Computed values

Q: What does transition-state theory on rev-vdW-DF2//r²SCAN+rVV10 (no better than guessing on published processes) give for the initial uptake of pentakis(dimethylamido)tantalum after the inhibitor acetic acid (100 Pa; a layer with a one-molecule gap in each cell wherever it stays) on bare Cu(111) versus amorphous SiO2 with 4.1 OH per nm² (precursor at 10 Pa) (remark: this method missed its lab check on sticking probabilities; first steps on ideal surfaces, not a film's selectivity; one patch of a glass that a learned potential made; the limits are for a further step that takes 1 s or no time; the slab has a lower form; this approach missed its lab check on selectivity; uptake on Cu(111) is rough; uptake on SiO2 is rough)?
A: The lower bound on the base-10 logarithm of the uptake rate on Cu(111) relative to SiO2 at 150 °C is -14.0 and the log10(uptake rate on Cu(111) / uptake rate on SiO2) at 150 °C, upper limit is -12.4.